DFT results

According to PBEsol, rutile MoO₂ (+1.5% biaxial strain in the (110) plane) has a magnetic moment of 0.65 μB per atom.
At the mTASK level, ZrNbFe2P2 (space group Pmn21) (+3% shear strain between [001] and [010]) (remark: doubtful: the average over energy may be far from the value at the Fermi level itself, and can even change the other way) shows a DOS within ~0.4 eV of EF of 0.533 states/eV per atom.